Simulation summary

He trapped at a vacancy of Ti in TiN (titanium mononitride) [Fm-3m, No. 225] (He adjacent to 6 N, incl. Ti vacancy formation, μ_He from He(g), μ_Ti from pure Ti) was studied in PBEsol on rescaled r2SCAN geometries (remark: not checked against measurements), where its solution energy E$_{sol}$ excluding zero-point energy equals 4.71 eV and its impurity solution energy after r2SCAN zero-point correction equals 4.82 eV.
One Kr atom in porous organosilicate glass (SiCOH) with two methyl groups to three Si (modelled as Si27C18O45H54) (at one cell's lowest site, centred 3.13 Å from the nearest atom of the undisturbed glass, closest contact Kr to H 3.15 Å) was studied in r2SCAN+rVV10 (remark: not checked against measurements; the glass is a bond-switching model), where its ΔE$_{sol}$ (free gas → dissolved state, negative if exothermic) equals -0.20 eV and its zero-point energy correction to the solution energy equals 0.00 eV.
an extra Cu atom in OSG (SiCOH) in which one quarter of the bridges are CH$_2$ (charge state 0, averaged over the lowest-energy site in each cell) was studied in HSE06 on r2SCAN geometries (remark: not checked against measurements; the glass is a bond-switching model), where its incorporation energy relative to an isolated Cu atom equals 0.10 eV.
The O$_{i}$ defect in ScAl [Pm-3m, No. 221] (lowest-energy site, O coordinated by 2 Al and 4 Sc, relative to gas-phase O$_2$) was studied in r2SCAN (remark: not checked against measurements), where its solution energy E$_{sol}$ excluding zero-point energy equals -4.93 eV and its dissolution energy including zero-point vibrational energy equals -4.90 eV.